- N vacancy near the pseudomorphic Al$_{0.25}$Ga$_{0.75}$N/GaN(0001) interface, 1.6 Å into the GaN from interface 1, the Ga face, (0001), of GaN against Al0.25Ga0.75N, total charge +2, reaction: H in the N vacancy → the vacancy + H on a nearby anion: r2SCAN + transition-state theory with a kT/h prefactor (remark: one path at one site in one model; not checked against measurements) log10 of the ZPE-corrected forward rate constant in s⁻¹ at 125 °C -16.1, log10 of the ZPE-corrected forward rate constant in s⁻¹ at 400 °C -4.0, log10 of the backward rate constant in s⁻¹, including ZPE correction, at 125 °C 3.8, log10 of the backward rate constant in s⁻¹, including ZPE correction, at 400 °C 7.7